First-principles data

Q: What does DFT-PBEsol give for a neutral Se vacancy (VSe) (site 6 of 6) in Cd₇SnS₂Se₆ (Cm, no. 8) (32 atoms/cell) (remark: doubtful: it relaxed to a cell whose proportions differ from the given one's by over 8%)?
A: The DOS within ~0.4 eV of E_F is 0.141 states/eV per atom.

Q: What does hybrid DFT (HSE06) give for LaFe₅Al₇ (C2, no. 5)?
A: The DOS within ~0.4 eV of E_F is 0.283 states/eV per atom, the spin polarization P close to the Fermi level is -22.03 % and the largest on-site spin moment is 2.935 μB.

Task: estimate the MS-B86bl result for a neutral C vacancy (VC) in Ta₂RhC (R3̄m, no. 166) (28 atoms/cell).
Answer: DOS within ~0.4 eV of E_F 0.634 states/eV per atom

Q: What does v2-sregTM give for a Se-on-S substitution (SeS) (site 1 of 2) in Zr₃S₂Te₄ (P3m1, no. 156) (with 25% selenium)?
A: The DOS within ~0.4 eV of E_F is 0.264 states/eV per atom.